First-principles data

At the DFT-r2SCAN level, zinc silicon nitride in I4̄2d ((001) plane strained biaxially by -0.5%) shows an out-of-plane strain normal to (001) of 0.543 %.
At the DFT-r2SCAN level, ordered Mg₀.₅Zn₀.₅S in P4̄m2 ((001) plane strained biaxially by -1%) shows an out-of-plane strain normal to (001) of 1.280 %.